Task: estimate the r²SCAN-D4/SMD//B3LYP-D4 result for F⁻-induced Y–O bond scission in the Y2O3 model cluster YF2(H2O)-OY(OH)2(H2O) in water (explicit solvation by 3 further H2O, 1 mol dm⁻³ etchant, mechanism in which the metal first coordinates the new ligand) (remark: this method missed its lab check; the metal has fewer neighbors than in many solids, so may react far more easily than its film; the metal may hold too few waters; ωB97M-V's barriers on metals are below measured ones; forms with a further bridge, which can be much lower, were left out).
Answer: Gibbs energy barrier at 25 °C (largest rise from the reactants or any minimum reached first) 40.3 kJ/mol and log10 of the Eyring rate per bond in s⁻¹ (25 °C, 1 mol/L of etchant) 5.7

Task: estimate the PBE0-D3(BJ)/SMD//B3LYP-D4 result for the aqueous cleavage of the Ge-O bond of Ge(OGeH3)(OH)2-OGeH3 (a cluster model of GeO2) by water (3 further explicit waters, in pure water, associative path) (remark: this method missed its lab check).
Answer: Gibbs energy barrier at 25 °C (largest rise from the reactants or any minimum reached first) 61.0 kJ/mol and log10 of the Eyring rate per bond in s⁻¹ (25 °C, in pure water) 2.1

Q: What does ωB97M-V/C-PCM//B3LYP-D4 give for the attack of aqueous F⁻, accompanied by NH4⁺, that breaks the Si–Si bond of the Si cluster model SiH(SiH3)2-SiH3 (3 extra explicit H2O, [preassociated etchant] = 1 M, associative mechanism) (remark: this method missed its lab check)?
A: The Gibbs energy barrier at 25 °C (largest rise from the reactants or any minimum reached first) is 119.5 kJ/mol and the log10 of the Eyring rate per bond in s⁻¹ (25 °C, 1 mol/L of preassociated etchant) is -8.1.

Task: estimate the DLPNO-CCSD(T)/CBS//B3LYP-D4 plus ωB97M-V/SMD solvation result for the aqueous cleavage of the Si-C bond of Si(OH)3-CH2OH (a cluster model of a low-k film, as made or after a plasma) by HF (3 additional explicit H₂O, etchant at 1 mol L⁻¹, associative reaction path) (remark: this method missed its lab check).
Answer: Gibbs energy barrier at 25 °C (largest rise from the reactants or any minimum reached first) 163.6 kJ/mol and log10 of the Eyring rate per bond in s⁻¹ (25 °C, 1 mol/L of etchant) -15.9

Q: What does PBE0-D3(BJ)/SMD//B3LYP-D4 give for Si-Ge cleavage by aqueous HF/CH3COOH in a Si(GeH3)(OH)2-GeH3 cluster representing SiGe (3 extra explicit H2O, [preassociated etchant] = 1 M, associative mechanism) (remark: this method missed its lab check; ωB97M-V's barriers for Ge and SiGe are far above those from measured etch rates)?
A: The Gibbs energy barrier at 25 °C (largest rise from the reactants or any minimum reached first) is 54.9 kJ/mol and the log10 of the Eyring rate per bond in s⁻¹ (25 °C, 1 mol/L of preassociated etchant) is 3.2.

Task: estimate the r²SCAN-D4/SMD//B3LYP-D4 result for the aqueous cleavage of the Si-H bond of SiH(SiH3)2-H (a cluster model of silicon) by water (1 further explicit water, in pure water, direct path with no adduct) (remark: this method missed its lab check).
Answer: Gibbs energy barrier at 25 °C (largest rise from the reactants or any minimum reached first) 143.3 kJ/mol and log10 of the Eyring rate per bond in s⁻¹ (25 °C, in pure water) -12.3

Q: What does r²SCAN-D4/SMD//B3LYP-D4 give for Si–H bond cleavage in Si(OH)2F-H by HF in aqueous solution (3 additional explicit H₂O, etchant at 1 mol L⁻¹, associative reaction path) (remark: this method missed its lab check)?
A: The Gibbs energy barrier at 25 °C (largest rise from the reactants or any minimum reached first) is 50.1 kJ/mol and the log10 of the Eyring rate per bond in s⁻¹ (25 °C, 1 mol/L of etchant) is 4.0.

Q: What does PBE0-D3(BJ)/SMD//B3LYP-D4 give for Y–O bond cleavage in Y(OH)2(H2O)-OY(OH)2(H2O) (a cluster model of Y2O3) by HCl in aqueous solution (3 additional explicit water molecules, 1 M preassociated etchant, incoming ligand binds to the metal first) (remark: this method missed its lab check; the metal has fewer neighbors than in many solids, so may react far more easily than its film; the metal may hold too few waters; ωB97M-V's barriers on metals are below measured ones; forms with a further bridge, which can be much lower, were left out)?
A: The Gibbs energy barrier at 25 °C (largest rise from the reactants or any minimum reached first) is 47.6 kJ/mol and the log10 of the Eyring rate per bond in s⁻¹ (25 °C, 1 mol/L of preassociated etchant) is 4.5.